Al<sub>3</sub>CuLa(100) [I4mm, #107] by r2SCAN => electron work function 3.91 eV
Cu5Sn4 [Pmm2] by r2SCAN => heat of formation 0.06 eV atom⁻¹
AgBiNa<sub>11</sub>Nb<sub>3</sub>O<sub>16</sub> [Cm, #8], neutral O vacancy, oxygen chemical potential at its upper limit by r2SCANh => E<sub>form</sub> 1.88 eV
Al<sub>2</sub>CaO<sub>4</sub> [P2<sub>1</sub>/m, #11] by PBE0 => total magnetic moment per atom 0.00 μB per atom